Simulation summary

compound	case	method	remark	result
removal of one neutral chlorine atom from ReCl₅⁺ in vacuum to leave ReCl₄⁺	-	ωB97M-V//ωB97X-D3(BJ)	not checked against measurements	dissociation energy (T = 0 K) 1.28 eV
SiMe3Cl adsorbed on Si(111), with one Cl on each top Si atom	intact molecule, surface coverage 0.87 nm^-2	RPBE-D3//r2SCAN+rVV10	not checked against measurements	E_slab+ads − E_slab − E_ads,free -0.30 eV